DFT results

* interstitial H2 in a-InGaZnO with In:Ga:Zn = 2:2:1, averaged over sites neighbouring voids: r2SCAN meta-GGA (remark: a learned potential made the glass; not checked against measurements) lowest single-hop migration barrier of H2 in charge state 0 0.71 eV, lowest activation energy E_a for single-step conversion of H2 to an M–H/OH pair at net charge 0 0.68 eV
* reaction POBr2(g) + e⁻ → POBr⁺(g) + Br⁻(g) + e⁻: ωB97M-V//ωB97X-D3(BJ) (remark: not checked against measurements) minimum energy thermochemically required for the reaction at 0 K 8.39 eV
* dissociation of adsorbed SiClCH3 into SiCH3* and Cl* on Si-terminated CoSi2(111): harmonic transition-state theory on r²SCAN+rVV10//rev-vdW-DF2 (remark: the same calculation in rev-vdW-DF2 missed its lab check on barriers) log10 of the rate constant of the forward reaction in s⁻¹ at 200 °C 5.3, log10 of the rate constant of the forward reaction in s⁻¹ at 300 °C 6.6, log10 of the rate constant of the forward reaction in s⁻¹ at 400 °C 7.4, log10(k_rev/s⁻¹) at 300 °C, per site at unit coverages 4.4
* gaseous TeMe, name: methyltellurium: ωB97M-V without VV10//ωB97X-D3(BJ) (remark: not checked against measurements) mean static electronic polarisability 8.17 Å³